Computed values

Formula; Symmetry; Theory; Computed direct gap Eg,dir [eV]
MoSeTe; No. 187; GW (G₀W₀@PBE); 1.013
SnZnO2; P3m1; PBE0; 2.342